| Crystal | Symmetry | Method | Result |
|---|---|---|---|
| CePaO4 | I4_1/amd, No. 141 | r2SCAN | electrons per atom (filled shells, Pa 5f) 1.5; band centre from the Fermi level (filled shells, Pa 5f) -4.68 eV; electrons per atom (filled shells, O 2p) 4.6; band centre from the Fermi level (filled shells, O 2p) -5.14 eV |
| double perovskite BaLaMn2O6 | - | r²SCAN+U | electrons per atom (filled shells, Mn 3d) 4.9; band centre from the Fermi level (filled shells, Mn 3d) -4.30 eV; electrons per atom (filled shells, O 2p) 5.0; band centre from the Fermi level (filled shells, O 2p) -3.20 eV |
| In2GeTe6 | C2/c, No. 15 | r²SCAN+rVV10 | electrons per atom (filled shells, In 5s) 1.2; band centre from the valence band top (filled shells, In 5s) -5.73 eV; electrons per atom (filled shells, In 5p) 1.7; electrons per atom (filled shells, Ge 4s) 1.4; band centre from the valence band top (filled shells, Ge 4s) -9.12 eV; electrons per atom (filled shells, Ge 4p) 2.4 |
| CaCo4Sb12 | Im-3 | r2SCAN | electrons per atom (filled shells, Co 3d) 8.0; band centre from the Fermi level (filled shells, Co 3d) -2.19 eV; electrons per atom (filled shells, Sb 5s) 1.7; band centre from the Fermi level (filled shells, Sb 5s) -9.81 eV; electrons per atom (filled shells, Sb 5p) 3.4; band centre from the Fermi level (filled shells, Sb 5p) -3.69 eV |
| A-site-ordered perovskite GdCu3Fe4O12 | - | r²SCAN+U | electrons per atom (filled shells, Gd 5d) 1.1; band centre from the valence band top (filled shells, Gd 5d) -3.19 eV; electrons per atom (filled shells, Gd 4f) 7.1; band centre from the valence band top (filled shells, Gd 4f) -3.26 eV; electrons per atom (filled shells, Cu 3d) 9.1; band centre from the valence band top (filled shells, Cu 3d) -3.93 eV |
| ZrCuSiAs-type LaMnAsO | P4/nmm, No. 129 | r2SCAN | electrons per atom (filled shells, La 5d) 1.3; band centre from the valence band top (filled shells, La 5d) -3.93 eV; electrons per atom (filled shells, La 4f) 0.2; band centre from the valence band top (filled shells, La 4f) -3.06 eV; electrons per atom (filled shells, Mn 3d) 5.5; band centre from the valence band top (filled shells, Mn 3d) -2.98 eV |
| Na3Sr3AlSb4 | P6_3mc, No. 186 | r²SCAN+rVV10 | electrons per atom (filled shells, Al 3p) 2.2; electrons per atom (filled shells, Sb 5s) 1.7; band centre from the valence band top (filled shells, Sb 5s) -8.62 eV; electrons per atom (filled shells, Sb 5p) 4.6; band centre from the valence band top (filled shells, Sb 5p) -1.54 eV |
| C17H10N2O4 | P-1, No. 2 | r²SCAN+rVV10 | electrons per atom (filled shells, N 2p) 3.5; band centre from the valence band top (filled shells, N 2p) -5.12 eV |
| PrBi2O4Br | P4/mmm, No. 123 | r2SCAN | electrons per atom (filled shells, O 2p) 4.9; band centre from the valence band top (filled shells, O 2p) -2.11 eV; electrons per atom (filled shells, Br 4p) 5.6; band centre from the valence band top (filled shells, Br 4p) -1.49 eV |
| K2SrZnBi2 | Pmc2_1, No. 26 | r²SCAN+rVV10 | electrons per atom (filled shells, K 3p) 6.0; band centre from the Fermi level (filled shells, K 3p) -15.39 eV; electrons per atom (filled shells, Zn 3d) 10; band centre from the Fermi level (filled shells, Zn 3d) -7.25 eV; electrons per atom (filled shells, Bi 6s) 1.8; band centre from the Fermi level (filled shells, Bi 6s) -10.36 eV |
| Fe2IrPt8 | C2/m, No. 12 | r2SCAN | electrons per atom (filled shells, Fe 3d) 6.4; band centre from the Fermi level (filled shells, Fe 3d) -3.90 eV; electrons per atom (filled shells, Ir 5d) 8.0; band centre from the Fermi level (filled shells, Ir 5d) -2.94 eV; electrons per atom (filled shells, Pt 5d) 9.0; band centre from the Fermi level (filled shells, Pt 5d) -3.62 eV |
| VRuBi | P4/nmm | r²SCAN+rVV10 | electrons per atom (filled shells, Bi 6p) 3.1; band centre from the Fermi level (filled shells, Bi 6p) -3.94 eV |
| TaNbCTe2 | P3m1, No. 156 | r²SCAN+rVV10 | electrons per atom (filled shells, Te 5s) 1.8; band centre from the Fermi level (filled shells, Te 5s) -11.55 eV; electrons per atom (filled shells, Te 5p) 4.1; band centre from the Fermi level (filled shells, Te 5p) -3.35 eV |
| barium antimonate | P-31m, No. 162 | r2SCAN | electrons per atom (filled shells, O 2p) 5.1; band centre from the valence band top (filled shells, O 2p) -1.65 eV |
| Ca2MgAu4Zn3 | P-4m2, No. 115 | r2SCAN | electrons per atom (filled shells, Au 5d) 9.8; band centre from the Fermi level (filled shells, Au 5d) -4.92 eV; electrons per atom (filled shells, Zn 3d) 10; band centre from the Fermi level (filled shells, Zn 3d) -7.55 eV |
| Rb2La2PuO6 | C2/m, No. 12 | r²SCAN+U | electrons per atom (filled shells, Rb 4p) 5.9; band centre from the valence band top (filled shells, Rb 4p) -10.95 eV; electrons per atom (filled shells, La 5d) 1.2; band centre from the valence band top (filled shells, La 5d) -2.65 eV; electrons per atom (filled shells, La 4f) 0.2; band centre from the valence band top (filled shells, La 4f) -1.78 eV |
| LiCo8O16 | P1 | r²SCAN+U | electrons per atom (filled shells, Co 3d) 6.9; band centre from the valence band top (filled shells, Co 3d) -3.35 eV; electrons per atom (filled shells, O 2p) 4.8; band centre from the valence band top (filled shells, O 2p) -3.03 eV |
| W2MoCoB3 | Cmcm, No. 63 | r2SCAN | electrons per atom (filled shells, W 5d) 4.9; band centre from the Fermi level (filled shells, W 5d) -3.95 eV; electrons per atom (filled shells, Mo 4d) 5.2; band centre from the Fermi level (filled shells, Mo 4d) -3.87 eV; electrons per atom (filled shells, Co 3d) 7.9; band centre from the Fermi level (filled shells, Co 3d) -2.44 eV |
| SbAsP2 | R3m, No. 160 | r²SCAN+rVV10 | electrons per atom (filled shells, As 4p) 3.2; band centre from the Fermi level (filled shells, As 4p) -4.24 eV; electrons per atom (filled shells, P 3p) 3.3; band centre from the Fermi level (filled shells, P 3p) -4.84 eV |
| Ho4Ni10Ga21 | C2/m, No. 12 | r2SCAN | electrons per atom (filled shells, Ho 5d) 2.4; band centre from the Fermi level (filled shells, Ho 5d) -3.04 eV; electrons per atom (filled shells, Ni 3d) 8.9; band centre from the Fermi level (filled shells, Ni 3d) -2.18 eV; electrons per atom (filled shells, Ga 4s) 1.1; band centre from the Fermi level (filled shells, Ga 4s) -6.79 eV |
| Ba3Mg7In4 | C2/m, No. 12 | r2SCAN | electrons per atom (filled shells, Ba 5p) 6.0; band centre from the Fermi level (filled shells, Ba 5p) -13.76 eV; electrons per atom (filled shells, In 5s) 1.7; band centre from the Fermi level (filled shells, In 5s) -5.37 eV; electrons per atom (filled shells, In 5p) 3.6; band centre from the Fermi level (filled shells, In 5p) -1.47 eV |
| MoInSn | Fddd, No. 70 | r2SCAN | electrons per atom (filled shells, Mo 4d) 5.5; band centre from the Fermi level (filled shells, Mo 4d) -2.33 eV; electrons per atom (filled shells, In 5s) 1.1; band centre from the Fermi level (filled shells, In 5s) -5.71 eV; electrons per atom (filled shells, In 5p) 1.9; band centre from the Fermi level (filled shells, In 5p) -3.55 eV |
| YIrSn | P-62m | r2SCAN | electrons per atom (filled shells, Y 4d) 2.1; band centre from the Fermi level (filled shells, Y 4d) -2.57 eV; electrons per atom (filled shells, Ir 5d) 8.2; band centre from the Fermi level (filled shells, Ir 5d) -2.44 eV; electrons per atom (filled shells, Sn 5s) 1.3; band centre from the Fermi level (filled shells, Sn 5s) -7.91 eV |
| Zr4InC2Se | P-6m2, No. 187 | r2SCAN | electrons per atom (filled shells, C 2p) 3.3; band centre from the Fermi level (filled shells, C 2p) -3.33 eV; electrons per atom (filled shells, Se 4p) 4.6; band centre from the Fermi level (filled shells, Se 4p) -4.62 eV |